Computed values

Task: estimate the r²SCAN result for a pair made of a strontium substitutional on hafnium and a strontium substitutional on hafnium in o-hafnia [Pca2₁, no. 29] (charge-state-specific ground-state geometry) (remark: the supercell may bias an open shell's anisotropy; not checked against measurements).
Answer: lowest of the three principal elastic dipole components, charge -1, Fermi level pinned to the VBM (positive = lattice dilation) 29.9 eV, middle principal elastic dipole moment at charge -1, Fermi level at VBM (sign convention: positive expands the crystal) 40.2 eV and P_max(q = -1, E_F = E_VBM), largest eigenvalue of the elastic dipole tensor (positive = expansion) 47.9 eV

Q: What does HSE06 give for Ti on Si's site next to a vacancy of C in 4H-SiC [P63mc] (in its lowest form at each charge) (remark: not checked against measurements)?
A: The lowest of the three principal elastic dipole components, charge +2, Fermi level pinned to the VBM (positive = lattice dilation) is -7.9 eV, the middle principal elastic dipole moment at charge +2, Fermi level at VBM (sign convention: positive expands the crystal) is 3.8 eV and the P_max(q = +2, E_F = E_VBM), largest eigenvalue of the elastic dipole tensor (positive = expansion) is 10.5 eV.

Q: What does r²SCAN give for a pair made of a carbon substitutional on nitrogen and a zirconium substitutional on aluminum in wurtzite aluminum nitride [P6₃mc, no. 186] (charge-state-specific ground-state geometry) (remark: not checked against measurements)?
A: The lowest eigenvalue of the elastic dipole tensor in charge state 0 (positive for lattice expansion) is 9.4 eV, the P_2 (q = 0), elastic dipole tensor eigenvalue with P_1 ≤ P_2 ≤ P_3 (positive for expansion) is 19.1 eV and the highest principal component of the elastic dipole tensor, P_max (charge state 0, positive for expansion of the host) is 19.1 eV.

Q: What does HSE06 give for a pair made of a calcium substitutional on aluminum and a fluorine substitutional on oxygen in α-aluminum oxide [R3̄c, no. 167] (charge-state-specific ground-state geometry) (remark: not checked against measurements)?
A: The lowest eigenvalue of the elastic dipole tensor in charge state 0 (positive for lattice expansion) is 15.5 eV, the P_2 (q = 0), elastic dipole tensor eigenvalue with P_1 ≤ P_2 ≤ P_3 (positive for expansion) is 21.1 eV and the highest principal component of the elastic dipole tensor, P_max (charge state 0, positive for expansion of the host) is 25.2 eV.

Task: estimate the HSE06 result for a pair made of a strontium substitutional on hafnium and an interstitial hydrogen atom in ordered Hf₀.₅Zr₀.₅O₂ [Pc, no. 7] (ordered alloy, lowest-energy configuration for each charge state) (remark: not checked against measurements).
Answer: lowest of the three principal elastic dipole components, charge -3, Fermi level pinned to the VBM (positive = lattice dilation) 13.0 eV, middle principal elastic dipole moment at charge -3, Fermi level at VBM (sign convention: positive expands the crystal) 22.1 eV and P_max(q = -3, E_F = E_VBM), largest eigenvalue of the elastic dipole tensor (positive = expansion) 35.2 eV

Q: What does r²SCAN give for Al on C's site next to Ge on C's site in C [Fd-3m] (in its lowest form at each charge) (remark: the pair may not be bound)?
A: The lowest of the three principal elastic dipole components, charge -1, Fermi level pinned to the VBM (positive = lattice dilation) is 51.4 eV, the middle principal elastic dipole moment at charge -1, Fermi level at VBM (sign convention: positive expands the crystal) is 63.7 eV and the P_max(q = -1, E_F = E_VBM), largest eigenvalue of the elastic dipole tensor (positive = expansion) is 63.7 eV.

Task: estimate the r²SCAN result for a pair made of a tin substitutional on indium and an indium vacancy in CuAu-I ordered In₀.₅Ga₀.₅As (ordered alloy, lowest-energy configuration for each charge state) (remark: the spin is unsure; not checked against measurements).
Answer: lowest eigenvalue of the elastic dipole tensor in charge state 0 (positive for lattice expansion) -12.5 eV, P_2 (q = 0), elastic dipole tensor eigenvalue with P_1 ≤ P_2 ≤ P_3 (positive for expansion) -9.7 eV and highest principal component of the elastic dipole tensor, P_max (charge state 0, positive for expansion of the host) -5.2 eV

Task: estimate the HSE06 result for Fe on Ga's site next to interstitial Li in β-Ga2O3 [C2/m] (in its lowest form at each charge) (remark: the supercell may bias an open shell's anisotropy; not checked against measurements).
Answer: lowest eigenvalue of the elastic dipole tensor in charge state 0 (positive for lattice expansion) 5.0 eV, P_2 (q = 0), elastic dipole tensor eigenvalue with P_1 ≤ P_2 ≤ P_3 (positive for expansion) 10.0 eV and highest principal component of the elastic dipole tensor, P_max (charge state 0, positive for expansion of the host) 15.1 eV